Simulation summary

compound	space group	functional	result
FeSn(BO3)2	P-1, no. 2	r2SCAN+U	electron occupation of the 2p subshell per boron atom 1.0; occupied B 2p band center relative to the valence band maximum -6.39 eV; electron occupation of the 2p subshell per oxygen atom 5.0; occupied O 2p band center relative to the valence band maximum -4.78 eV
Nb2VSe4	C2/m, no. 12	r2SCAN	electron occupation of the 4d subshell per niobium atom 4.2; Nb 4d-band center vs. EF (occupied states) -2.77 eV; electron occupation of the 3d subshell per vanadium atom 3.8; V 3d-band center vs. EF (occupied states) -1.88 eV; electron occupation of the 4p subshell per selenium atom 4.5; Se 4p-band center vs. EF (occupied states) -3.94 eV
V14MoAl	Cmmm, no. 65	r2SCAN	electron occupation of the 3d subshell per vanadium atom 4.0; V 3d-band center vs. EF (occupied states) -1.48 eV; electron occupation of the 4d subshell per molybdenum atom 5.5; Mo 4d-band center vs. EF (occupied states) -2.27 eV; electron occupation of the 3p subshell per aluminum atom 2.7; Al 3p-band center vs. EF (occupied states) -2.79 eV
Pd2Cu2Sb	R-3m, no. 166	r2SCAN	electron occupation of the 4d subshell per palladium atom 9.4; Pd 4d-band center vs. EF (occupied states) -3.35 eV; electron occupation of the 3d subshell per copper atom 9.8; Cu 3d-band center vs. EF (occupied states) -2.80 eV; electron occupation of the 5s subshell per antimony atom 1.6; Sb 5s-band center vs. EF (occupied states) -10.36 eV
Nb5Cu4Ge4	I4/m	r2SCAN	electron occupation of the 4p subshell per germanium atom 3.1; Ge 4p-band center vs. EF (occupied states) -3.85 eV
Hf2C	Fd-3m, no. 227	r2SCAN	electron occupation of the 5d subshell per hafnium atom 2.9; Hf 5d-band center vs. EF (occupied states) -2.43 eV; electron occupation of the 2p subshell per carbon atom 3.3; C 2p-band center vs. EF (occupied states) -3.61 eV
Cs2Rb3AtO6	C2/m, no. 12	r2SCAN	electron occupation of the 2p subshell per oxygen atom 5.1; occupied O 2p band center relative to the valence band maximum -1.21 eV
CaCoTeO6	Cc	r2SCAN+U	electron occupation of the 2p subshell per oxygen atom 5.0; occupied O 2p band center relative to the valence band maximum -2.48 eV
Ta6NbW	Cmmm, no. 65	r2SCAN	electron occupation of the 5d subshell per tantalum atom 4.0; Ta 5d-band center vs. EF (occupied states) -1.78 eV; electron occupation of the 4d subshell per niobium atom 4.3; Nb 4d-band center vs. EF (occupied states) -1.75 eV; electron occupation of the 5d subshell per tungsten atom 5.0; W 5d-band center vs. EF (occupied states) -1.92 eV
SnTeSe3	P63mc, no. 186	r2SCAN+rVV10	electron occupation of the 4p subshell per selenium atom 4.4; Se 4p-band center vs. EF (occupied states) -3.22 eV
SrCu12	I4/mmm, no. 139	r2SCAN	electron occupation of the 3d subshell per copper atom 9.8; Cu 3d-band center vs. EF (occupied states) -2.98 eV
PdAgSb4	P21/c, no. 14	r2SCAN	electron occupation of the 5p subshell per antimony atom 3.3; Sb 5p-band center vs. EF (occupied states) -3.00 eV
BaNb3O7N	Cm, no. 8	r2SCAN	electron occupation of the 5p subshell per barium atom 5.9; occupied Ba 5p band center relative to the valence band maximum -11.64 eV; electron occupation of the 4d subshell per niobium atom 2.6; occupied Nb 4d band center relative to the valence band maximum -4.29 eV; electron occupation of the 2p subshell per oxygen atom 4.9; occupied O 2p band center relative to the valence band maximum -3.49 eV
La2SnTe	C2/c, no. 15	r2SCAN+rVV10	electron occupation of the 5p subshell per tin atom 3.0; Sn 5p-band center vs. EF (occupied states) -0.95 eV; electron occupation of the 5s subshell per tellurium atom 1.6; Te 5s-band center vs. EF (occupied states) -11.49 eV; electron occupation of the 5p subshell per tellurium atom 4.4; Te 5p-band center vs. EF (occupied states) -3.22 eV
Pd3CuZn	Cmcm, no. 63	r2SCAN	electron occupation of the 4d subshell per palladium atom 9.5; Pd 4d-band center vs. EF (occupied states) -2.56 eV; electron occupation of the 3d subshell per copper atom 9.8; Cu 3d-band center vs. EF (occupied states) -2.19 eV; electron occupation of the 3d subshell per zinc atom 10; Zn 3d-band center vs. EF (occupied states) -7.01 eV
AgBi4Te7	P-3m1, no. 164	r2SCAN+rVV10	electron occupation of the 4d subshell per silver atom 9.8; Ag 4d-band center vs. EF (occupied states) -4.03 eV; electron occupation of the 6s subshell per bismuth atom 1.9; Bi 6s-band center vs. EF (occupied states) -10.83 eV; electron occupation of the 6p subshell per bismuth atom 2.6; electron occupation of the 5s subshell per tellurium atom 1.9
Sr2Ca2Pt3	R-3m	r2SCAN	electron occupation of the 5d subshell per platinum atom 9.5; Pt 5d-band center vs. EF (occupied states) -2.81 eV
C5H6N2	P212121, no. 19	r2SCAN+rVV10	electron occupation of the 2p subshell per carbon atom 2.8; occupied C 2p band center relative to the valence band maximum -5.03 eV; electron occupation of the 1s subshell per hydrogen atom 0.6; occupied H 1s band center relative to the valence band maximum -6.39 eV; electron occupation of the 2p subshell per nitrogen atom 3.9; occupied N 2p band center relative to the valence band maximum -4.45 eV
K3AlBi2	Ibam	r2SCAN+rVV10	electron occupation of the 3p subshell per potassium atom 6.0; occupied K 3p band center relative to the valence band maximum -14.90 eV; electron occupation of the 3p subshell per aluminum atom 1.9; electron occupation of the 6s subshell per bismuth atom 1.7; occupied Bi 6s band center relative to the valence band maximum -10.02 eV; electron occupation of the 6p subshell per bismuth atom 4.2
La2Rh4IrB4	Fmmm, no. 69	r2SCAN	electron occupation of the 5d subshell per lanthanum atom 2.0; La 5d-band center vs. EF (occupied states) -3.45 eV; electron occupation of the 4f subshell per lanthanum atom 0.2; La 4f-band center vs. EF (occupied states) -2.59 eV; electron occupation of the 4d subshell per rhodium atom 8.1; Rh 4d-band center vs. EF (occupied states) -3.82 eV
Cu3TiS4	P-43m, no. 215	r2SCAN	electron occupation of the 3d subshell per copper atom 9.6; Cu 3d-band center vs. EF (occupied states) -2.13 eV; electron occupation of the 3d subshell per titanium atom 2.6; Ti 3d-band center vs. EF (occupied states) -2.48 eV; electron occupation of the 3p subshell per sulfur atom 4.8; S 3p-band center vs. EF (occupied states) -3.53 eV
TiTaCu2Si4	P4mm, no. 99	r2SCAN	electron occupation of the 3p subshell per silicon atom 2.9; Si 3p-band center vs. EF (occupied states) -4.06 eV
Ti2InSb3	P-4m2	r2SCAN	electron occupation of the 3d subshell per titanium atom 3.0; Ti 3d-band center vs. EF (occupied states) -1.48 eV; electron occupation of the 5s subshell per indium atom 1.2; In 5s-band center vs. EF (occupied states) -6.18 eV; electron occupation of the 5p subshell per indium atom 2.2; electron occupation of the 5s subshell per antimony atom 1.6
BaMg(SeO4)2	R-3, no. 148	r2SCAN	electron occupation of the 5p subshell per barium atom 6.0; occupied Ba 5p band center relative to the valence band maximum -10.10 eV; electron occupation of the 4p subshell per selenium atom 1.4; occupied Se 4p band center relative to the valence band maximum -5.07 eV; electron occupation of the 2p subshell per oxygen atom 5.0; occupied O 2p band center relative to the valence band maximum -1.94 eV